Computed values

HSE06 hybrid DFT gives aluminum on the zinc site near the interface of a-HfO$_2$ on a-InGaZn$_4$O$_7$ (distance from interface 1 into the amorphous InGaZn$_4$O$_7$: 0.1 Å) (remark: one site in one model; shallow levels aren't counted) a stable charge state q for any E$_F$ in the a-InGaZn$_4$O$_7$ gap of 1 e.
r2SCAN meta-GGA gives near-interfacial V_O defect containing 2 added F atoms, a-Al$_2$O$_3$ on a-InGaZn$_4$O$_7$ (distance from interface 1 into the amorphous Al$_2$O$_3$: 5.2 Å) (remark: one site in one model; shallow levels aren't counted; includes a wider rearrangement of the stack) a stable charge state q for any E$_F$ in the a-InGaZn$_4$O$_7$ gap of 0.00 e.